formula	space group	case	functional	remark	surface energy [J/m2]	experimental value
La$_{5}$YSb$_{6}$	C2/m	(010)-oriented surface, 6.8 Å film	DFT (r2SCAN)	-	1.07	-
MoCr$_{3}$Rh$_{4}$	I4/mmm	(100)-oriented surface, 9.3 Å film	WC	not the ground state; doubtful: it includes the strain energy of another functional's geometry	2.88	-
NiMoO4	Cmcm	(110) surface, 9.4 Å film	PET-OMat-S (machine-learned potential)	-	2.30	-
La$_{2}$CoAg	P2$_{1}$/m	(010)-oriented surface, 8.9 Å film	DFT-PBEsol	-	0.76	-
YbGa	Pm-3m	(110) surface, 7.5 Å film	MS-PBEl	doubtful: it includes the strain energy of another functional's geometry	0.84	-
ordered AlP$_{0.5}$Sb$_{0.5}$	R3m	(11$\bar{2}$0)-oriented surface, 10.3 Å film	BEEF-vdW	doubtful: it includes the strain energy of another functional's geometry	0.57	-
CuIn$_{6}$Sb$_{2}$	P$\bar{6}$2m	(10$\bar{1}$0)-oriented surface, 20.4 Å film	DFT-PBEsol	-	0.38	-
stannite CFTS	-	(100)-oriented surface, 13.5 Å film	hybrid DFT (HSE06)	not the ground state; doubtful: it includes the strain energy of another functional's geometry	0.93	-
ordered NiGe$_{0.5}$Si$_{0.5}$	P2$_{1}$/m	(001)-oriented surface, 11.3 Å film	DFT (LDA)	doubtful: it includes the strain energy of another functional's geometry	1.83	-
SrZnGa$_{2}$	Cmcm	(001)-oriented surface, 13.4 Å film	r2SCAN+SOC	doubtful: it includes the strain energy of another functional's geometry	0.41	-
Y$_{3}$PtGa$_{3}$Sn$_{2}$	P$\bar{6}$2m	(10$\bar{1}$0)-oriented surface, 6.3 Å film	SG4	doubtful: it includes the strain energy of another functional's geometry	1.01	-
Hf$_{2}$Zn$_{2}$Ga	Cmmm	(110)-oriented surface, 8.0 Å film	PET-MAD-S 1.6 (machine-learned potential)	-	2.04	-
niobium	P6$_{3}$/mmc	(10$\bar{1}$0)-oriented surface, 4.7 Å film	MACE-MPA-0 (machine-learned potential)	-	1.82	Nb (Im-3m): mean surface energy 2.1 J/m² (high temperature, near melting point)
Sc$_{4}$ZrRu$_{5}$	P4/mmm	(110)-oriented surface, 6.8 Å film	DFT (r2SCAN)	-	2.21	-
LaCN$_{2}$F	Cmcm	(100)-oriented surface, 7.7 Å film	DFT (LDA)	doubtful: it includes the strain energy of another functional's geometry	0.79	-
Mg$_{2}$CdHgSe$_{4}$	P3m1	(11$\bar{2}$0)-oriented surface, 4.3 Å film	DFT (r2SCAN)	-	0.33	-
Mg$_{2}$Cd$_{3}$SeTe$_{4}$	R3m	(11$\bar{2}$0)-oriented surface, 6.8 Å film	DFT (r2SCAN)	-	0.34	-
La$_{2}$Pt$_{3}$PdSn$_{2}$	P3m1	(11$\bar{2}$0)-oriented surface, 9.2 Å film	hybrid DFT (HSE06)	doubtful: it includes the strain energy of another functional's geometry	1.11	-
LaRhGa3	I4mm	(100) surface, 6.4 Å film	DFT (r2SCAN)	-	1.21	-
Pb$_{4}$SnTe$_{5}$	Immm	(100)-oriented surface, 9.1 Å film	SevenNet-l3i5 (machine-learned potential)	-	0.22	-
CaP$_{4}$	P2$_{1}$/c	(010)-oriented surface, 7.7 Å film	BLYP	doubtful: it includes the strain energy of another functional's geometry	0.63	-
Ag$_{4}$SnSb	P4/mmm	(110)-oriented surface, 10.5 Å film	hybrid DFT (HSE06)	doubtful: it includes the strain energy of another functional's geometry	0.33	-
Cu$_{2}$P	Fm$\bar{3}$m	(111)-oriented surface, 15.6 Å film	DFT-PBEsol	-	0.84	-
MoRh	P4/mmm	(110) surface, 11.5 Å film	DFT (LDA)	doubtful: it includes the strain energy of another functional's geometry	3.31	-
Ag$_{4}$Al$_{3}$	Immm	(100)-oriented surface, 4.6 Å film	r2SCAN+SOC	doubtful: it includes the strain energy of another functional's geometry	1.12	-
CuBiS2	R-3m	(11-20) surface, 8.3 Å film	DFT-PBEsol	-	0.24	-
Ca2Ir2Al3	C2/m	(001) surface, 12.8 Å film	DFT-PBEsol	-	1.38	-
Hf$_{2}$MnIr	P4/mmm	(110)-oriented surface, 11.2 Å film	hybrid DFT (HSE06)	doubtful: it includes the strain energy of another functional's geometry	1.50	-
Ag8P	I4/mmm	(100) surface, 8.6 Å film	DFT-PBEsol	-	1.05	-
ordered Rb$_{0.5}$Li$_{0.5}$Br	P4/nmm	(100)-oriented surface, 10.0 Å film	HISS	doubtful: it includes the strain energy of another functional's geometry	0.15	-
Ti4Ga5Sn	P4/m	(110) surface, 9.0 Å film	HSEsol	doubtful: it includes the strain energy of another functional's geometry	2.19	-
ScInCrF$_{6}$	C2	(100)-oriented surface, 8.7 Å film	DFT (r2SCAN)	-	0.36	-